First-principles data

We ran GGA-PBE on KLiHfN2 in P-4m2 and found that its highest Γ-point phonon frequency of the simulation cell is 750.8 cm^-1.
When LaLuAl2O6 in Imm2 is calculated with GGA-PBEsol, the highest Γ-point phonon frequency of the simulation cell is 746.4 cm^-1.